First-principles data

[RPBE ΔSCF on r2SCAN+rVV10 geometries] clean Mo(110), surface Mo atom (bonded to 10 Mo, and to Cl of the adsorbate; level with the adsorbate-free surface's top heavy atom; one of 4 alike) beside intact adsorbed HfCp2Cl2, θ = 0.89 nm⁻² (remark: its lab check passed, but had no case like this; at best metastable, as a reacted form is lower): Mo 3d5/2 XPS peak position on a Fermi-referenced binding-energy scale calibrated with one measured line = 227.67 eV, binding energy offset of the molybdenum 3d5/2 photoemission peak from the substrate's own peak = -0.22 eV